[ωB97X-D3(BJ)] gaseous AcOMe, name: methyl acetate: least positive Hirshfeld partial charge among the CH₃ groups = 0.08 e, most positive Hirshfeld fragment charge of any CH₃ unit = 0.14 e, least positive Hirshfeld charge at a single O center = -0.28 e, highest q_Hirshfeld among the O atoms = -0.14 e, Hirshfeld charge q of the C atom without C–H bonds = 0.19 e
[LAK] tetragonal ScCu₂Si₂ (I4/mmm) (remark: not checked against measurements): ρλ along the a axis at constant λ = 18.4 ×10⁻¹⁶ Ω m², ρ₀λ product along c (constant mean free path approximation) = 18.6 ×10⁻¹⁶ Ω m², (ρ₀λ)_avg, average over transport directions, constant mean free path = 18.5 ×10⁻¹⁶ Ω m²
[rev-vdW-DF2] Cr_Te point defect in suspended monolayer 2H-MoTe₂ (remark: such values missed their lab check): trap level Et − Ev (+1/0) = -0.01 eV, trap depth Ec − Et (+1/0) = 1.11 eV, (+1/0) charge transition level relative to the vacuum level = -5.09 eV, trap level Et − Ev (0/−1) = 0.68 eV, trap depth Ec − Et (0/−1) = 0.43 eV, (0/-1) charge transition level relative to the vacuum level = -4.40 eV
[LAK on r²SCAN geometries] Si3Ge (P-4m2) with Ga on 2.08% of the Si sites (7.5×10²⁰ cm⁻³), ordered alloy, periodic array of neutral dopants, site beside 2 Si and 2 Ge, at the undoped r2SCAN lattice, site symmetry mm2, no spin-orbit coupling (remark: the same calculation in HSE06 missed its lab check; another form is close in energy, and other methods may prefer it): calculated shift in band-gap energy when the undoped host is given as many holes, balanced by a uniform negative background charge = 0.015 eV, optical mass of the pristine host at the same hole density with compensating jellium = 0.360 m0, unscreened Drude plasma frequency of the pure host with equivalent jellium-compensated hole doping = 1.70 eV
[RPBE//rev-vdW-DF2] additional Zn adatom on Mo(110) already carrying 14.3 Zn atoms/nm², 1.12 nm² cell (remark: the same calculation in rev-vdW-DF2 missed its lab check on clean surfaces): E_ads (negative if bound) = -0.29 eV, change in adsorption energy relative to the clean surface (positive = weaker binding) = 0.82 eV
[PBE0-D3(BJ)//ωB97X-D3(BJ)] the gas-phase dissociative ionization e⁻ + LiF → Li⁺ + F + 2 e⁻ (remark: not checked against measurements): thermodynamic energy threshold E_thr at 0 K = 11.18 eV
[r2SCAN] tetragonal WSi₂ (I4/mmm), vacancy-mediated migration of platinum, on W's site, paired with a vacancy of W (remark: this method missed its lab check; may not be converged with the cell's size; an upper bound): activation energy for diffusion with a frozen-in vacancy concentration = 6.35 eV
[RPBE + harmonic transition-state theory on rescaled rev-vdW-DF2 geometries and vibrations] outward diffusion of H at the Al-terminated RuAl(100) surface, 1.4 H atoms/nm², from its most stable site 2.15 to 4.3 Å deep to that up to 2.15 Å deep, no tunneling (remark: not checked against measurements): decadic logarithm of the 200 °C rate coefficient in s⁻¹ = 11.1, decadic logarithm of the 300 °C rate coefficient in s⁻¹ = 11.5, decadic logarithm of the 400 °C rate coefficient in s⁻¹ = 11.8
[r²SCAN+rVV10//rev-vdW-DF2] the reaction CH2CHC(O)CHCHCHC* → CH2CHC(O)CHCCHC* + H* on Rh(111) (remark: not checked against measurements; the slab's lower magnetic state isn't used): reaction energy with each species adsorbed separately = -0.02 eV
[r2SCAN] a-InGaZnO₄ model prepared by cooling at 270 K/ps, In atom (with a share of the trapped electrons; neighbours O at 2.14, 2.24, 2.25 and 2.48 Å; nearest metal In at 2.86 Å; 1.78 Å from the defect) at an O vacancy holding one H (charge -1; as H on metal; the missing O was bonded to 2 In and 1 Ga; nearest metals In at 1.8 Å, Ga at 2.1 Å, In at 2.4 Å, In at 3.5 Å and Ga at 3.5 Å) (remark: such values missed their lab check, which had only other elements; a learned potential made the glass; it may ionize in a larger cell; metals trap two of the electrons, and in HSE06 such forms are almost never as stable as charge +1): ¹¹⁵In nuclear quadrupole coupling constant (C_Q) = 296 MHz, quadrupolar asymmetry = 0.72
[CCSD(T)//ωB97X-D3(BJ)] gas-phase ion-pair formation e⁻ + ZnEtF → ZnF⁻ + C2H5⁺ + e⁻ (remark: not checked against measurements): thermodynamic energy threshold E_thr at 0 K = 9.28 eV
[PBE0-D3(BJ)//ωB97X-D3(BJ)] gas-phase dissociative attachment of an electron to Hf(SH)₄ (ionic fragment: rearranged Hf(SH)₃⁻, neutral fragment: SH) (remark: not checked against measurements): thermodynamic energy threshold E_thr at 0 K = 0.67 eV
[HSE06] 4H-SiC, arsenic diffusing interstitially, path: the lowest for long-range travel within one plane, charge +3 (remark: not checked against measurements): Em = 1.89 eV, ΔVm (> 0 if the migration barrier rises under compression) = -10.9 Å^3, rate of change of the diffusion barrier with equibiaxial tensile strain in the (001) plane = 275 meV/%, min. dE_m/dε over orientations (uniaxial stress ∥ [100], tensile ε > 0) = 43 meV/%, highest change in migration barrier per unit tensile strain over all orientations, uniaxial stress along [100] = 190 meV/%
[DD-PBE0] O interstitial in amorphous In-Ga-Zn-O (In:Ga:Zn = 2:1:3), at a site where it rests at charge 0 as a peroxide ion, with O bonded to Ga at 1.91 Å, In at 2.38 Å, and O bonded to Zn at 2.01 Å, Zn at 2.02 Å, Zn at 2.15 Å, Fermi level at the conduction band minimum, against ½O2 (remark: a learned potential made the glass; not checked against measurements, and a related check on crystals missed; one site in one model): formation energy of the defect in the 0 charge state = 0.94 eV
[r2SCAN] w-AlN:(Ti,C) with Ti substituting 2.08% of cations and C substituting 2.08% of anions, stress-free, one quasi-random Al47TiCN47 cell: open-circuit longitudinal sound velocity along the c axis = 11.03 km s⁻¹
[ωB97M-V//ωB97X-D3(BJ)] gaseous Et2S, name: diethyl sulfide: vertical ionisation energy (VIE) = 8.45 eV, AIE = 8.31 eV